DFT results

Q: What does Stillinger-Weber (force field) give for trigonal Zn2SSe in P3m1 (+2% biaxial strain in the (0001) plane)?
A: The lowest ω_opt(Γ) (< 0 if imaginary) is 97.67 cm-1.

Q: What does DFT-PBE give for trigonal W2Ta in P-3m1?
A: The lowest ω_opt(Γ) (< 0 if imaginary) is 147.4 cm-1.

Task: estimate the CHGNet 0.3.0 (machine-learned potential) result for GeSi5 in Imm2.
Answer: lowest ω_opt(Γ) (< 0 if imaginary) 100.8 cm-1

Task: estimate the r2SCAN+rVV10 result for Bi2Pd in I4/mmm.
Answer: lowest ω_opt(Γ) (< 0 if imaginary) 37.62 cm-1

Task: estimate the PET-OMat-S (machine-learned potential) result for Ag2MnGeSe4 in I-42m (remark: not the ground state).
Answer: lowest ω_opt(Γ) (< 0 if imaginary) -52.55 cm-1

Q: What does PET-MAD-S 1.6 (machine-learned potential) give for WC-type NbN in P-6m2 (+3% uniaxial strain along [1-100], other dimensions held)?
A: The lowest ω_opt(Γ) (< 0 if imaginary) is 484.1 cm-1.

Q: What does EAM (force field) give for Mo3Ag in P2/m?
A: The lowest ω_opt(Γ) (< 0 if imaginary) is 88.99 cm-1.

Task: estimate the DFT-PBE result for InBPAs in P-4m2.
Answer: lowest ω_opt(Γ) (< 0 if imaginary) 29.01 cm-1

Q: What does vdW-DF-cx give for AlYO3 in P3m1 (at 4 GPa)?
A: The lowest ω_opt(Γ) (< 0 if imaginary) is 159.1 cm-1.

Task: estimate the DFT-PBEsol result for tetragonal LaCuOSe in P4/nmm (+2% uniaxial strain along [100]).
Answer: lowest ω_opt(Γ) (< 0 if imaginary) 43.27 cm-1, mean electronic dielectric constant ε∞ 8.304 and isotropically averaged refractive index n(λ → ∞) 2.882

Q: What does PET-MAD-S 1.6 (machine-learned potential) give for hexagonal LiAlPBr in P63mc?
A: The lowest ω_opt(Γ) (< 0 if imaginary) is -63.84 cm-1.

Task: estimate the DFT (LDA) result for diopside (CaMgSi2O6) in C2/c.
Answer: lowest ω_opt(Γ) (< 0 if imaginary) 118.6 cm-1, mean electronic dielectric constant ε∞ 3.056 and isotropically averaged refractive index n(λ → ∞) 1.748
In the lab, it shows a refractive index of 1.65 (diopside, at 589 nm, single value listed).